Calculated properties

r2SCAN+U run on Fe2P2O7 in Pmn21 finished: formation energy = -2.15 eV per atom
r²SCAN run on VW2Mo in Fm-3m, cubic finished: net magnetic moment μ = 0.00 μB per atom